Simulation summary

| formula | space group | case | method | remark | result |
|---|---|---|---|---|---|
| a-InGaZnO4 | - | O atom (bonded to 1 In, 1 Ga and 1 Zn; 3.21 Å from the defect) at an O vacancy with one H 3.4 Å away (charge -1; as H on metal; the missing O was bonded to 3 In and 1 Ga; the metals nearest to the vacant site are Ga at 1.5 Å, Zn at 1.9 Å, Ga at 2.2 Å, Zn at 3.2 Å and Ga at 3.3 Å) | r2SCAN meta-GGA | not checked against measurements; a learned potential made the glass; metals trap two of the electrons, and in HSE06 such forms are almost never as stable as charge +1; without the cell's charged background, about 0.2 eV higher per unit of positive charge; with the core hole its sign may differ | O 1s BE shift (initial state only) vs. mean O BE of the defect-free film -0.07 eV; initial-state chemical shift of the O 1s XPS binding energy from the same atom's defect-free value -0.11 eV |
| N diffusion along the coincidence interface of Rh(111) with O-terminated α-quartz SiO2(0001) | - | matched at 13:4 surface cells, rotated by 13.9°, SiO2 strained by -1.5% and -1.5% | DFT (PBEsol) | the same calculation in r2SCAN missed its lab check; an idealized interface; some host atoms leave their sites in the lowest form | N interstitial migration barrier along [-101] 0.90 eV; N interstitial migration barrier along [1-21] 0.90 eV |
| HfO2 | Pca21 | La on Hf's site, charge 0, spin 1/2, about C1 symmetry, nucleus: O with 3 Hf at 2.04 to 2.14 Å, 4.55 Å from the atom with the most spin | HSE06 hybrid DFT | a lower, rearranged state exists; the electron may be partly the host's own | isotropic ¹⁷O HFCC -2.68 MHz; uniaxial hyperfine constant b of the oxygen-17 nucleus (A∥ = a + 2b) -3.25 MHz; quadrupolar coupling constant χ of oxygen-17 1.58 MHz; EFG asymmetry (Vxx − Vyy)/Vzz 0.62; Voronoi spin population of the atom 0.018 electrons; p-orbital spin population in the atom's PAW sphere 0.016 electrons |
| bare Al(111) | - | N atom (in H3N2; bonded to H and N, and to 2 Al of the surface) of the adsorbed product of the step N2H4 → NHNH2* + H* (N2H4 dissociates at a bond to H), coverage 0.91 per nm² | r2SCAN+rVV10 | the product may have lower forms | d(N–H) 1.02 Å; internuclear distance of the nitrogen-nitrogen bond 1.46 Å; shortest adsorbate–surface N–Al distance 2.03 Å; d_max(N–Al_surf) 2.04 Å; height along the surface normal, measured from the adsorbate-free slab's topmost heavy atom 1.4 Å |
| zero-bias (short-circuit) capacitor with Ni(001) contacts on both faces of a P42/nmc Hf0.5Zr0.5O2(100) layer | - | 8 cation planes thick, ordered alloy, clamped to the polar phase's lattice, pseudocubic indices, fourfold axis in the plane along the polar phase's long axis, fcc Ni strained to fit the film, abrupt single-domain model | LDA on r2SCAN+rVV10 geometries | the same calculation in HSE06 missed its lab check | mean electron SBH of the two contacts 1.02 eV; mean Schottky barrier for holes at the two interfaces 3.19 eV |
| a Si dangling bond (backed by three C) with added Br near the interface of SiO2 on the polar faces of 4H-SiC | - | 0.8 Å into the 4H-SiC from interface 1, the Si face, (0001), of 4H-SiC against SiO2 | r2SCAN meta-GGA | one site in one model; the site was built around H, so may be tight; a lower structure may be missing; its depth differs with its charge; not checked against measurements | energy required to remove the Br atom to a free neutral atom at fixed defect charge 0 1.91 eV; binding energy with respect to free atomic bromine (positive when bound) for EF at the valence band edge of 4H-SiC 0.65 eV; E_bind(Br) (isolated-atom reference, exothermic positive, EF at midgap of 4H-SiC) 1.91 eV; energy gain on capture of a neutral Br atom from vacuum (Fermi level at the 4H-SiC conduction-band minimum, positive if exothermic) 1.91 eV |
| dimerized Ge(100)-(2×1) with one terminal Ge-H bond per dimer atom | - | etch step (*Ge)Ge(OH)3 + H2O(g) → *GeH + Ge(OH)4(g) (H2O breaking the last Ge-Ge back bond; once the site has reacted with 2 H2O), periodic slab with a lateral area of 1.28 nm² | transition-state theory on r2SCAN+rVV10 | this method missed its lab check on barriers | log₁₀ of the barrier-crossing rate (s⁻¹ per free site) from the gas phase at 25 °C and 1 Torr -18.0; log₁₀ of the barrier-crossing rate (s⁻¹ per free site) from the gas phase at 250 °C and 1 Torr -9.4; log₁₀ of the barrier-crossing rate (s⁻¹ per free site) from the gas phase at 600 °C and 1 Torr -4.8; base-10 logarithm of the first-order rate constant in s⁻¹ for reaction of the adsorbed reactant at 25 °C -15.3; base-10 logarithm of the first-order rate constant in s⁻¹ for reaction of the adsorbed reactant at 250 °C -3.7; base-10 logarithm of the first-order rate constant in s⁻¹ for reaction of the adsorbed reactant at 600 °C 2.4 |
| 4H-silicon carbide | - | Sc-B pair (ScSi–BSi), 4H polytype, charge -1, spin 1/2, on the hexagonal site of Si and the quasi-cubic site of Si, about Cs symmetry, nucleus: C with 1 B at 1.82 Å, 3 Si at 1.92 to 1.93 Å and 1 Sc at 2.81 Å, 2.97 Å from the atom with the most spin | HSE06 hybrid DFT | - | ¹³C hyperfine A-tensor eigenvalue closest to zero 19.6 MHz; intermediate-magnitude principal value of the ¹³C hyperfine tensor 20.3 MHz; largest-magnitude principal value of the ¹³C hyperfine tensor 35.1 MHz; core-polarization contribution to the ¹³C isotropic hyperfine coupling constant -5.31 MHz |
| GaN (gallium nitride) | - | Sc-Li pair (ScGa–LiGa), q = -2, point group Cs | RPBE at r2SCAN's lattice | - | mean Li–N distance (defect Li to 4 N neighbours) 1.997 Å |
| Ni(CH3N(CH3)CH2C(CH3)O)/Ni2Al3(10-11) (Al-terminated) | - | - | rev-vdW-DF2 | this method missed its lab check | ΔEf (vs. Ni(s), CH4(g), H2O(g), NH3(g), H2(g)) 2.48 eV |
| H_Zr in ZrSi2(021) (Si-terminated, site depth 4.6 Å) | - | axes c < a < b, H sits at the side of the vacancy, whose formation is included | BEEF-vdW on rescaled rev-vdW-DF2 geometries | the same calculation in rev-vdW-DF2 missed its lab check on pure metals | H-for-Zr substitution energy vs. ½ H2(g) and bulk Zr 4.65 eV |
| Al–N bond cleavage in Al(NH2)2(NH3)-NHAl(NH2)2(NH3) (a cluster model of AlN) by H3PO4 in aqueous solution | - | 3 additional explicit water molecules, 1 M etchant, pathway in which the metal first binds the incoming group | r2SCAN-D4/SMD//B3LYP-D4 | this method missed its lab check; the change with temperature is unreliable; the metal has fewer neighbors than in many solids, so may react far more easily than its film; the metal may hold too few waters; ωB97M-V's barriers on metals are below measured ones; forms with a further bridge, which can be much lower, were left out | lg(k/s⁻¹) per bond from Eyring theory at 80 °C and c(etchant) = 1 mol/L 4.1; lg(k/s⁻¹) per bond from Eyring theory at 160 °C and c(etchant) = 1 mol/L 5.8 |